gaseous BI2, name: boron diiodide; ωB97X-D3(BJ); centre-to-ligand B–I distance 2.080 Å; bond angle ∠(I–B–I) 127 degrees